| Crystal | Space group | Case | Method | Remark | Result |
|---|---|---|---|---|---|
| Mg1 Pb1 | P4/mmm, tetragonal | biaxially strained by +3.6% in the (001) plane, cell otherwise fixed | DFT (LDA) | doubtful; without LO-TO splitting | highest-frequency Γ mode without LO–TO splitting 152 1/cm |
| C1 Ga2 S1 | R3m, rhombohedral | -2% uniaxial deformation along [0001] | AM05 | - | E_strained − E_unstrained 2.701 meV per atom; applied uniaxial stress (σ > 0 for tension) -2.907 GPa |